DFT results

- CoAgAl₂(101̄0) surface (space group P3̄m1), thickness t = 9.8 Å: GAM DOS near EF (about ±0.2 eV) 0.635 states/eV per atom, spin polarization P close to the Fermi level -41.79 %, largest single-site spin moment (m_max) 1.409 μB
- Y₃PtAu₂In₃(101̄0) surface (space group P6̄2m), thickness t = 19.9 Å: r2SCAN (remark: doubtful) DOS near EF (about ±0.2 eV) 0.574 states/eV per atom
- ScPd₄Au₅(001) surface (space group P1̄), thickness t = 6.1 Å: HSE06 DOS near EF (about ±0.2 eV) 0.229 states/eV per atom
- Ag2Zn8Ga (space group C2/m), (100) surface, 6.7 Å film: HSE12 DOS near EF (about ±0.2 eV) 0.225 states/eV per atom
- Sc₃Pd₂Al₃Si (space group P6̄2m): HSE06 DOS near EF (about ±0.2 eV) 0.226 states/eV per atom
- PdNi₂Sn₄(101̄1) surface (space group R3̄m), thickness t = 10.6 Å: AM05 DOS near EF (about ±0.2 eV) 0.486 states/eV per atom
- Nb₂MnPd(110) surface (space group P4/mmm), thickness t = 4.1 Å: HSE06 DOS near EF (about ±0.2 eV) 0.870 states/eV per atom
- Mn₂FeAs(110) surface (space group F4̄3m), thickness t = 6.0 Å: r2SCAN DOS near EF (about ±0.2 eV) 0.566 states/eV per atom, spin polarization P close to the Fermi level 14.98 %, largest single-site spin moment (m_max) 3.608 μB